Simulation summary

| Crystal | Space group | Method | E_inv (r2SCAN, negative for inverted bands) [eV] |
|---|---|---|---|
| HgGaSbTe | R3m | r2SCAN with spin-orbit coupling | -0.43 |
| IrBi2 | P21/c | r2SCAN with spin-orbit coupling | 0.36 |
| B1 yttrium arsenide | - | r2SCAN with spin-orbit coupling | 0.54 |
| Sc2OsPd | Fm-3m | r2SCAN with spin-orbit coupling | -0.14 |
| Ag2HgSiTe4 | I-42m | r2SCAN with spin-orbit coupling | 0.15 |
| YPdGa | Pnma | r2SCAN with spin-orbit coupling | -1.23 |
| Ga4SnSb2Se | I-42m | r2SCAN with spin-orbit coupling | 0.23 |
| Ca3Ga2Si2 | Immm | r2SCAN with spin-orbit coupling | -0.89 |
| Lu2SiI2 | R-3m | r2SCAN with spin-orbit coupling | 0.73 |
| LaAsTe | Pnma | r2SCAN with spin-orbit coupling | 0.23 |
| In2SnS | I-42d | r2SCAN with spin-orbit coupling | 0.04 |
| HfGeTe3 | Pnma | r2SCAN with spin-orbit coupling | 0.62 |
| ZrMo2Al4 | I4/mmm | r2SCAN with spin-orbit coupling | -0.03 |
| zinc-blende GaAs | F-43m | r2SCAN with spin-orbit coupling | 0.94 |
| Al2SnTe | I-42d | r2SCAN with spin-orbit coupling | 1.28 |
| monoclinic GeAs | C2/m | r2SCAN with spin-orbit coupling | 0.67 |
| In2SnSe | I-42d | r2SCAN with spin-orbit coupling | -0.15 |
| MgNiGe | Pnma | r2SCAN with spin-orbit coupling | -0.42 |
| Ca4Au3Sb | I4/mmm | r2SCAN with spin-orbit coupling | -0.99 |
| LaAu3Ga4 | P4/mmm | r2SCAN with spin-orbit coupling | -0.01 |